{"formula": "LiCaBr3Cl2", "sg": "Pnma", "xc": "DFT-r2SCAN", "shear modulus [GPa]": 7, "Young's modulus [GPa]": 18}
{"formula": "Cd3InGa2As3S3", "sg": "Pmm2", "xc": "DFT-r2SCAN", "density [g/cm³]": 5.06, "energy above competing phases [meV/atom]": 29, "cohesive energy [eV/atom]": 2.99}
{"formula": "Na2N", "sg": "Fmm2", "xc": "rev-vdW-DF2", "exfoliation energy [meV/Å²]": 44.5}
{"formula": "Ba2SrC6F5", "sg": "P3m1", "xc": "DFT-r2SCAN", "volume [Å³ per atom]": 13.2}
{"formula": "ZnAl", "sg": "R-3m", "xc": "DFT-r2SCAN", "bulk modulus [GPa]": 90}
{"formula": "Tl2PdAs4Se8", "sg": "C2/c", "xc": "r2SCAN+rVV10", "bulk modulus [GPa]": 21}
{"formula": "PbFe2O4", "sg": "Pnma", "xc": "r2SCAN+U", "volume [Å³ per atom]": 11.7}
{"formula": "NaAgIn2Se4", "sg": "P2/m", "xc": "phonons at Γ and the response to a field (r2SCAN+rVV10)", "static permittivity, as AMSET was given it": 24.2, "polar phonon's effective energy [meV]": 20}